cyclo[C(CH$_{2}$CH$_{3}$)CH$_{2}$CH$_{2}$CH$_{2}$CH$_{2}$CH]_ads → cyclo[C(CH$_{2}$CH$_{3}$)CH$_{2}$CH$_{2}$CH$_{2}$CHCH]_ads + H_ads at the ruthenium (10$\bar{1}$5) surface / r2SCAN+rVV10//rev-vdW-DF2 (remark: not checked against measurements) / reaction energy at infinite separation of the adsorbed species: -0.71 eV
bare Mo(110), reaction BuPO3H2 → C4H10O3P* + H* (by C-H scission; BuPO3H2 = butylphosphonic acid), 1.12 nm² cell / r2SCAN+rVV10 (remark: not checked against measurements) / ΔE$_{rxn}$ (separated reactants → adsorbed products, surface annealed): -2.58 eV
amorphous SiO$_{2}$ with 4.1 OH/nm², reaction O-H* + Hf(NMe2)4 → O-Hf(NMe2)3* + HNMe2 (Hf(NMe2)4 = tetrakis(dimethylamido)hafnium) at a full inhibitor layer of dichlorodimethylsilane (bound by SiMe2Cl2 + H* → SiC2H6Cl* + HCl; 2.8 per nm²), 1.45 nm² of surface per supercell / ωB97M-V//r2SCAN+rVV10 (remark: not checked against measurements; one patch of a glass that a learned potential made; the slab has a lower form) / energy change of reaction from isolated reactants to adsorbed products: -1.70 eV / reaction energy from the separated reactants to the separated products: -1.11 eV
clean AlN(10$\bar{1}$0), etch step F2(g) → F (on 1 Al) + F (on 1 N) (F2 breaking its F-F bond), simulation box with 0.93 nm² in-plane area / rev-vdW-DF2//r2SCAN+rVV10 (remark: not checked against measurements) / reaction energy ΔE$_{r}$ (product relative to isolated reactants): -5.99 eV
reaction Hhfac* → hfac* + H* on Ir(111), Hhfac: hexafluoroacetylacetone (enol), hfac: hexafluoroacetylacetonate / RPBE//rev-vdW-DF2 (remark: not checked against measurements) / reaction energy at infinite separation of the adsorbed species: 0.08 eV
surface reaction WCl$_{6}$* + Al* ⟶ WCl$_{5}$* + AlCl* on the W(110) slab / optB88-vdW//rev-vdW-DF2 (remark: this method puts whole depositions too far uphill) / reaction energy at infinite separation of the adsorbed species: -3.65 eV
bare Cu(111) slab, reaction [C6H8]H* + RuO4 → [C6H8]ORuO2(OH)* at a full inhibitor layer of 1-hexyne (bound by BuCCH → C6H9* + ½ H2; 6.1 per nm²), 1.48 nm² of surface per supercell / optB88-vdW//r2SCAN+rVV10 (remark: not checked against measurements) / energy change of reaction from isolated reactants to adsorbed products: -1.15 eV
clean Si(001)-2×1, reaction SiH4(g) → SiH3* + H* (dissociative adsorption; SiH3 goes to the Ge atom and H to the Si atom) at neighbouring atoms of two dimers in one row (bare Si and bare Ge), 2.36 nm² cell / r2SCAN+rVV10 (remark: not checked against measurements; a state with two lone dangling bonds may have a lower, spin-polarized form) / ΔE$_{rxn}$ from the separated reactants to the product: -1.82 eV
reaction cod* → cyclo[CH2CH2CHCHCH2CHCHCH]* + H* on Rh(211), cod: 1,5-cyclooctadiene / RPBE//rev-vdW-DF2 (remark: not checked against measurements) / reaction energy at infinite separation of the adsorbed species: -0.14 eV
amorphous Al$_{2}$O$_{3}$ with 7.2 OH/nm², reaction O-[C4H12NSi]* + WF6 → O-WF5* + [C4H12NSi]F at a full inhibitor layer of bis(dimethylamino)dimethylsilane (bound by SiMe2(NMe2)2 + H* → SiC4H12N* + C2H7N; 1.8 per nm²), less one molecule per cell,, 1.11 nm² of surface per supercell / r2SCAN+rVV10 (remark: not checked against measurements; one patch of a glass that a learned potential made; other bonds change too; the slab has a lower form) / energy change of reaction from isolated reactants to adsorbed products: -1.33 eV / reaction energy from the separated reactants to the separated products: -0.58 eV